HSE06 ΔSCF on r²SCAN+rVV10 geometries predicts that a surface O atom (bonded to 2 Hf, and to B of the adsorbate; 0.1 Å below the adsorbate-free surface's top heavy atom; one of 2 alike) beside reacted BCl3 (split into BCl2 (on Hf and O) and Cl (on Hf)) on bare monoclinic HfO2(001) (coverage 0.95 per nm²) (remark: its lab check passed, but had no case like this; the surface is metastable, as it has a lower form; other products may be lower) has an O 1s core-level binding energy (CLBE, from the surface's pre-adsorption vacuum level, aligned to one measured peak) of 536.74 eV and an O 1s CLS relative to the substrate component of 0.70 eV. RPBE ΔSCF on r²SCAN+rVV10 geometries gives a Cl atom (bonded to Si of the surface) of reacted ClF3 (split into Cl (on Si) and 3 × F (on Si)) on clean (010) face of orthorhombic NiSi (Pnma, shortest axis b) (adsorbed at a surface density of 0.89 × 10¹⁴ per cm²) (remark: its lab check passed, but had no case like this; the thin slab distorts; the surface is metastable, as it has a lower form; other products may be lower) a Cl 2p3/2 core-level binding energy relative to E_F (calibrated against one experimental peak) of 198.43 eV. HSE06 on r²SCAN geometries predicts that an O atom (bonded to 1 In, 1 Ga and 2 Zn; 2.88 Å from the defect) at an O vacancy holding one H (charge +1; as H on metal; the missing O was bonded to 1 In, 2 Ga and 1 Zn; nearest metals Ga at 1.9 Å, Zn at 2.1 Å, In at 2.3 Å, Ga at 2.5 Å and Ga at 2.9 Å) in amorphous InGaZnO₄ (remark: such values missed their lab check; a learned potential made the glass) has a ¹⁷O quadrupolar coupling constant C_Q of 2.85 MHz. LAK + Landauer transport predicts that the 33° (1̄ 4̄ 5 14)/(1̄ 5̄ 6 13) asymmetric GB in hcp Ru (remark: the same calculation in r2SCAN missed its lab check) has a resistance-area product of 0.689 fΩ m², an electron reflection coefficient R (mean), (1̄ 4̄ 5 14) side incidence of 54.7 %, an electron reflection coefficient R (mean), (1̄ 5̄ 6 13) side incidence of 55.1 % and an areal Landauer conductance of 0.7961 ×10¹⁵ S/m². RPBE gives an Ag adatom on Ag(111) (remark: the same calculation in r2SCAN+rVV10 missed its lab check on barriers) a minimum activation energy for surface diffusion by hopping of 0.053 eV. r²SCAN+rVV10 predicts that polar o-phase Hf₀.₅Zr₀.₅O₂ (Pca2_1) doped with Y on 6.25% of cation sites, with 1.56% of the O sites vacant for charge compensation and a further 1.56% vacant uncompensated (zero external stress, random alloy modelled by one Hf₁₅Zr₁₅Y₂O₆₂ SQS) (remark: not checked against measurements) has a polycrystalline bulk modulus in the Hill approximation of 209 GPa and an arithmetic mean of the Voigt and Reuss shear moduli of 103 GPa. PBE0-D3(BJ)//ωB97X-D3(BJ) gives the MoBr + CO dissociation channel of the isolated MoBr(CO) molecule (remark: not checked against measurements) a BDE at 0 K of 1.54 eV. r2SCAN meta-GGA predicts that LiRuIn2 [Fm-3m] (remark: not checked against measurements) has a ballistic conductance per unit area across the (001) plane of 0.768 ×10¹⁵ S/m², a ballistic conductance per unit area across the (110) plane of 0.756 ×10¹⁵ S/m², a ballistic conductance per unit area across the (111) plane of 0.744 ×10¹⁵ S/m² and a mean ballistic G/A, averaged over all planes of 0.759 ×10¹⁵ S/m². r²SCAN with HSE06 band edges gives a Ni interstitial in monoclinic Al₇ScN₈ [Cm] (alloy with ordered site occupancies) (remark: a lower state may be missing; less sure for a partly filled d or f shell; a charge may not be stable; the host's gap may be too narrow) a charge-state transition level (0/−1) referenced to the VBM of 5.04 eV, a charge-state transition level (0/−1) under the CBM of 0.31 eV, a charge-state transition level (−1/−2) referenced to the VBM of 5.10 eV and a charge-state transition level (−1/−2) under the CBM of 0.25 eV. r²SCAN+rVV10 gives polar orthorhombic (Pca21) ZrO₂ with La on 3.12% of the cation sites and Ta on 3.12% of the cation sites (cell relaxed to zero stress, single Zr₃₀LaTaO₆₄ SQS, all units switched together through Pbcm, oxygen penetrating the cation planes) (remark: this method missed its lab check; real films switch at far lower fields) an intrinsic E_c from the steepest slope of the path (forward) of 13.8 MV/cm and an ideal coercive field from the steepest point of the switching energy profile, backward of 14.1 MV/cm. r²SCAN+rVV10 gives the reaction MoO2Cl2 → MoO2Cl* + Cl* (dissociative adsorption) on bare wurtzite ZnO(10-10) (1.34 nm² cell) a Mo-O bond length of the newly formed bond in the product of 1.96 angstrom and a Cl-Zn bond length of the newly formed bond in the product of 2.33 angstrom. transition-state theory on optB88-vdW//r²SCAN+rVV10 predicts that the reaction aniline → C6H6N* + H* (by C-H scission, on the surface's metal atoms) on (2×1)-O/Mo(110) with 1/2 ML of O at 3-fold sites (1.12 nm² supercell, gas pressure 10 Pa) (remark: r2SCAN+rVV10 missed its lab check on sticking probabilities; with estimated vibrations) has a log10(k/s⁻¹) from the adsorbed state at 250 °C of 1.6. r2SCAN meta-GGA predicts that 4H-SiC (P63mc) with Sb on 2.78% of the C sites (1.3×10²¹ cm⁻³) (periodic array of neutral dopants, site beside 4 Si (hexagonal), at the undoped r2SCAN lattice, site symmetry 3m, no spin-orbit coupling) (remark: not checked against measurements; another form is close in energy, and other methods may prefer it; the valence band edge is ill-defined) has a doping shift ΔE_v of the lowest-energy component of the split VB edge of -0.262 eV, a spectral weight carried by the lowest component of the split valence band maximum of 60 %, a valence band edge shift due to doping (second split component from the bottom) of 0.638 eV and a weight of the second-lowest split VBM level in the spectral function of 34 %. HSE06 hybrid DFT gives a Re-for-Si substitution in low quartz (silica) (spin-polarized, total moment 2 μB at charge state +1 and 1 μB at charge state 0) (remark: from an extrapolated curve; such barriers missed their lab check, and real ones can be far lower) a classical electron capture barrier at charge +1 from the configuration coordinate diagram of 1.28 eV. ωB97X-D3(BJ) predicts that the transition state of the gas-phase reaction Si(CH3)3(N(CH3)2) + Si(OH)2(OSiH3)2 → Si(CH3)3(OSi(OH)(OSiH3)2) + HN(CH3)2 (singlet path; second reactant: a molecular model of a geminal silanol; surface modeled: silica) has a H···N separation in the nascent bond of 1.04 angstrom and a Mayer bond order of the developing hydrogen–nitrogen bond of 0.84. r²SCAN+rVV10 gives SiMe3F adsorbed on bare α-Al2O3(0001) (molecular adsorption, coverage 0.73 nm⁻²) (remark: not checked against measurements; at best metastable, as a reacted form is lower in r2SCAN+rVV10) an adsorption energy, negative when adsorption is favourable of -1.39 eV. r²SCAN + Boltzmann transport with a constant mean free path predicts that orthorhombic Ga₃Pt₅ [Cmmm] (r2SCAN-relaxed structure, c < a < b) (remark: not checked against measurements; the lattice has imaginary phonons at 295 K in one or more functionals) has a three-axis-averaged transverse orbital Δρ/ρ(0) at Bℓ = 100 T nm (ℓ the mean free path) of 1.1 %, a three-axis-averaged transverse orbital Δρ/ρ(0) at Bℓ = 1000 T nm (ℓ the mean free path) of 30 %, a longitudinal orbital MR ratio [ρ(B) − ρ(0)]/ρ(0) at Bℓ = 100 T nm, three-axis mean of 0.66 % and a longitudinal orbital MR ratio [ρ(B) − ρ(0)]/ρ(0) at Bℓ = 1000 T nm, three-axis mean of 20 %. DFT (PBEsol) gives vacancy-compensated Zr-doped GaN in the layered hexagonal phase, kept flat, with 12.5% Zr and 4.17% vacancies per cation site (zero external stress, random alloy modelled by one Ga₄₀Zr₆N₄₈ SQS) (remark: not checked against measurements) a cell length a of 3.361 angstrom and a c-axis length of 4.707 angstrom. rev-vdW-DF2//r²SCAN+rVV10 gives the reaction HfCp2Cl2 → Hf(C5H5)2Cl* + Cl* (HfCp2Cl2 = dichlorobis(cyclopentadienyl)hafnium) on a-Ta₂O₅ slab with 4.7 surface OH per nm² (in-plane cell area 1.27 nm²) (remark: r2SCAN+rVV10 missed its lab check on barriers; one patch of a glass that a learned potential made; the slab has a lower form) a reaction barrier from the adsorbed state of 0.46 eV and a transition-state energy relative to the separated reactants of -0.82 eV. r2SCAN meta-GGA predicts that an added Al atom in a-Ru₇₂B₂₈ (initially placed in the largest voids and relaxed, averaged over sites) (remark: not checked against measurements; a learned potential made the glass; other atoms move most in some hops) has a transition-state solution energy for the easiest hop, relative to bulk aluminum of 1.62 eV. ωB97M-V/C-PCM//B3LYP-D4 gives the aqueous cleavage of the Si-O bond of SiF3-OSi(OH)3 (a cluster model of SiO2) by water (helped by H2SO4) (3 further explicit waters, etchant at 1 mol/L, its parts already together, associative path) (remark: this method missed its lab check) a relative Gibbs energy of the pre-reactive complex (25 °C, separated reactants as zero) of 14.3 kJ mol⁻¹, a Gibbs energy change from the separated reactants to the first intermediate (adduct) at 25 °C of 29.5 kJ mol⁻¹, a Gibbs free energy change from the isolated reactants to the second transition state (involving 2 H transfers) at 25 °C of 64.0 kJ mol⁻¹, a Gibbs free energy change from the separated reactants to the second intermediate, an adduct, at 25 °C of 49.3 kJ mol⁻¹, a relative Gibbs energy of the third transition state (hydrogen transfer, 25 °C, separated reactants = 0) of 48.0 kJ mol⁻¹ and a G_rel of the 3rd intermediate (adduct, T = 25 °C, zero at isolated reactants) of 40.7 kJ mol⁻¹. DFT (PBEsol) predicts that the band of the Si-N stretch of NH2 bonded to Si (mixed with the motion of the slab's own bonds; one mode per cell) at the reacting site after the step N-H* + MoO2Cl2 → N-MoO2Cl* + HCl on Si(100)-(2×1):H,NH₂ (one of each per dimer, NH₂ at the same end of every dimer in a row) (1.2 nm² per periodic cell) (remark: not checked against measurements; the product may have lower forms; rough, from few k-points) has an I_IR per cell (in-plane, x + y) of 13 km/mol. transition-state theory on ωB97M-V//r²SCAN+rVV10 gives the reaction N-H* + SiH3(NiPr2) → N-SiH3* + HNiPr2 (first ligand exchange) on β-Si3N4(0001) with 6.0 NH2 and 6.0 NH per nm² (1.50 nm² cell) (remark: r2SCAN+rVV10 missed its lab check on barriers) a log10[k(100 °C)/s⁻¹], starting from the adsorbed state of -7.4, a log10[k(200 °C)/s⁻¹], starting from the adsorbed state of -3.3, a log10[k(300 °C)/s⁻¹], starting from the adsorbed state of -0.6 and a log10[k(400 °C)/s⁻¹], starting from the adsorbed state of 1.3. r²SCAN+rVV10 predicts that polar o-Hf₀.₅Zr₀.₅O₂ with 6.25% of the cations replaced by Ce ((111) film, in-plane biaxial strain +2%, a single quasi-random Hf₁₅Zr₁₅Ce₂O₆₄ configuration, best (lowest) unconstrained path found for reversing P in 32 f.u.) (remark: the saddle is unconfirmed) has a V_TS per cation of 34.40 Å³ and a theoretical bandgap energy (at the transition state) of 2.4 eV.